DFT results

ordered KTa0.5Nb0.5O3 [P4/mmm, No. 123], [001]–[100] shear strain: +3.6% by r2SCAN+D3(BJ)-ATM => calculated minimum vertical band gap 2.394 eV
Ca3F2Br4 [I4/mmm, No. 139] by LDA => mean atomic volume 31.6 Å³/atom
MgZnO2 [Cm], -1.5% uniaxial strain along [100] by PBE => a-axis length 11.69 Å, unit-cell edge length b 3.319 Å, c-axis length 5.679 Å, mass per unit volume 4.140 g/cm3, mean nearest-neighbour (NN) spacing 1.986 Å, smallest first-neighbour distance of oxygen 1.978 Å
ordered Hg0.75Cd0.25 [P63/mmc, No. 194] by PBE => mass per unit volume 11.54 g/cm3, c-axis length 5.461 Å
Ba2ZrTiO6 [P4mm] by LDA => lowest optical phonon frequency at Γ (imaginary shown as negative) -260.9 cm⁻¹, average ε∞ 5.710, direction-averaged n(0) 2.389
CoFePBr, two-dimensional crystal by PBEsol => mean nearest-neighbour (NN) spacing 2.183 Å, out-of-plane distance between the outermost atoms 2.593 Å, a-axis length 3.585 Å, unit-cell edge length b 3.662 Å, average distance from the Co site to its 8 nearest neighbors 2.399 Å
ordered Ta0.5Nb0.5N [Pmmn, No. 59] by MACE-MPA-0 (machine-learned potential) => mean atomic volume 10.8 Å³/atom
In2GaAl3P6 [Cm, No. 8] by PBEsol => heat of formation -0.40 eV/atom